S (space group C2/c, no. 15), P = 8 GPa by PBEsol0 → theoretical E$_g$^dir 3.522 eV
tetragonal perovskite SnTiO$_3$ by PBE0 → theoretical E$_g$^dir 3.976 eV